{"compound": "O diffusion in bulk Rh", "method": "r2SCAN+rVV10", "remark": "the same calculation in r2SCAN missed its lab check", "migration barrier of the interstitial O [eV]": 1.55}